Simulation summary

| compound | space group | system | functional | remark | result |
|---|---|---|---|---|---|
| Si-doped wurtzite Zn0.67Mg0.33O with Si on 2.08% of cation sites and charge-compensating vacancies on 2.08% of cation sites | - | fully relaxed Zn30Mg16SiO48 supercell, one special quasi-random structure | r2SCAN+rVV10 | - | crystallographic density 4.661 g/cm3; effective polar phonon frequency normal to the c axis 422 cm⁻¹; effective polar phonon frequency (∥ c) 393 cm⁻¹ |
| orthorhombic GeAsSe | Pnna | P_i defect | DD-RSH-CAM | a lower state may be missing; the guest may have taken a host atom's site; a charge may not be stable; this method missed its lab check | ε(+2/+3) − Ev 0.28 eV; Ec − ε(+2/+3) 2.18 eV; ε(0/+1) − Ev 0.98 eV; donor ionization energy (0/+1) 1.48 eV |
| bilayer of MoSiGeN4 (N-Si-N-Mo-N-Ge-N from the bottom) in AbBcBbA BaAcAaB stacking | - | sites labeled bottom to top, uppercase for anions and lowercase for cations | r2SCAN+rVV10 | not checked against measurements | ΔV (top vacuum − bottom vacuum) -1122.2 mV; electron transfer from the bottom layer to the top layer 1.60 ×10¹² cm⁻² |
| clean Co(0001) surface | - | band of the bend of CH bonded to two C (mixed with the bend of CH bonded to two C and two Co; the highest in wavenumber of 3 such; one mode per cell) at the reacting site after the step aniline → NHPh* + H* (aniline dissociates at a bond to H), in-plane cell area of 0.8 nm² | r2SCAN+rVV10 | the product may have lower forms | proportion of the band due to the named motion 25 % |
| polar o-Hf0.5Zr0.5O2 with 6.25% of the cations replaced by Tm and 1.56% of the O sites left vacant as compensation | - | fully relaxed Hf15Zr15Tm2O63 supercell, one special quasi-random structure | r2SCAN+rVV10 | not checked against measurements | mean optical dielectric constant 4.82 |
| In dangling bond (backed by two P and one O) with Si in place of the In near the interface of Al2O3 on In-terminated InP(001) | - | 0.4 Å inside InP from interface 1, the cation-terminated top InP (001) surface capped by Al2O3 | HSE06 hybrid DFT | one site in one model; this method missed its lab check | 29Si isotropic hyperfine interaction at the main spin-bearing atom, charge state +1 -726.3 MHz |
| Si–N bond rupture upon HF attack on the silicon nitride model compound SiF3-NHSiH3 in aqueous media | - | 2 added explicit waters, c(etchant) = 1 mol/L, along the associative path | LC-ωPBE-D3(BJ)/SMD//B3LYP-D4 | this method missed its lab check; in ωB97M-V/SMD it lies below a neighboring minimum, so is no barrier from that side | Gibbs free energy of the second transition state (H transfer) relative to the separated reactants at 25 °C 8.1 kJ/mol |
| gas-phase abstraction MoO2(acac)2 + CH3 → MoO2(CH3C(O)CHC(CH2)O)(acac) + CH4 | - | acac: acetylacetonate | r2SCAN-D4//ωB97X-D3(BJ) | the same calculation in ωB97M-V missed its lab check on transition metals' reaction enthalpies | enthalpy of reaction at 298 K -52.2 kJ/mol |